Within ωB97M-V/SMD//B3LYP-D4, the fourth transition state in the aqueous cleavage of the Si-O bond of SiF3-OPO(OH)2 (a cluster model of phosphosilicate glass) by HF2⁻ (3 further explicit waters, etchant at 1 mol/L, associative path; at this point: Si-O breaks and H transfer) is found to have a Wiberg bond index (WBI) for the Si-O bond to the departing group of 0.58, an IAO partial charge of the central Si of 2.04 e and an IAO charge on the leaving O of -0.98 e.